Computed values

ωB97X-D3(BJ) predicts that the transition state of the gas-phase oxidative addition Ru(tmm)(CO)2 + SiH2Cl2 → Ru(SiH2Cl)(tmm)Cl(CO)2 (singlet path; tmm: trimethylenemethane) has a d(Si–Cl) of the breaking bond of 2.18 Å, a bond order (Mayer) of the Si–Cl bond undergoing cleavage of 0.84, a d(Ru–Si) of the forming bond of 2.77 Å, a MBO of the forming Ru–Si bond of 0.28, a d(Ru–Cl) of the forming bond of 2.45 Å and a MBO of the forming Ru–Cl bond of 0.47.
PBEsol predicts that monoclinic Pd₇Ga₃ (C2/m, #12) (r2SCAN-optimized geometry with lattice parameters b < c < a) has a resistivity-mean free path product ρλ in the constant-λ approximation (from the orientationally averaged conductivity) of 19.7 ×10⁻¹⁶ Ω m².
r²SCAN gives W(Hf) in ferroelectric orthorhombic hafnium(IV) oxide (remark: the spin is unsure) a number of unpaired electrons in the +2 charge state of 0.0, a number of unpaired electrons in the +1 charge state of 1, a number of unpaired electrons in the 0 charge state of 2, a number of unpaired electrons in the -1 charge state of 3, a number of unpaired electrons in the -2 charge state of 2 and a number of unpaired electrons in the -3 charge state of 1.
B3LYP-D4/C-PCM predicts that the third transition state in the aqueous cleavage of the Si-O bond of SiF3-OSi(OH)2F (a cluster model of SiO2) by HF with H3O⁺ (3 further explicit waters, etchant at 1 mol/L, its parts already together, associative path; at this point: H transfer) has an internuclear distance of the scissile Si–O bond to the leaving group of 1.847 Å and an unsigned wavenumber of the imaginary mode of 429 cm-1.
r²SCAN predicts that a-In-Ga-Zn-O (In:Ga:Zn = 2:1:1) containing an H_i defect (averaged across sites) (remark: a learned potential made the glass; not checked against measurements; in r2SCAN it would probably ionise first at some sites) has a lowest E_m for one H jump from metal to metal, charge -1 of 0.80 eV.
ωB97M-V//ωB97X-D3(BJ) predicts that the cleavage of an isolated Sr(OH)⁺ ion into OH⁺ and a neutral strontium atom (remark: not checked against measurements) has a dissociation energy D_0 of 11.91 eV.
r2SCAN ΔSCF on r2SCAN+rVV10 geometries gives a C atom (in C7H9O2Si; bonded to 3 H and O) of the adsorbed product of the step O-SiPh(OMe)2* + H2O → O-SiPh(OH)(OMe)* + MeOH (earlier: SiPh(OMe)3 binds at O-H and loses OMe as MeOH) on α-cristobalite SiO₂(101) slab with single (Q3) silanols at a coverage of 4.9 nm⁻² (adsorbed at an areal density of 0.61/nm²) (remark: its lab check passed, but had no case like this; the product may have lower forms) a C 1s BE (vs. E_vac of the adsorbate-free surface, one-point calibration to experiment) of 292.00 eV.
B3LYP-D4/C-PCM gives the first transition state in the aqueous cleavage of the Sn-O bond of Sn(OH)3-OIn(OH)2(H2O) (a cluster model of an oxide of In, Ga, Zn or Sn, such as IGZO or ITO) by HF2⁻ (3 further explicit waters, etchant at 1 mol/L, a path on which the metal first binds the new group; at this point: Sn-F forms and H transfer) an internuclear distance of the scissile Sn–O bond to the leaving group of 2.128 Å, an unsigned wavenumber of the imaginary mode of 42 cm-1, an incipient Sn–F bond length of 3.259 Å and an angle between the forming bond and the leaving-group bond of 92 deg.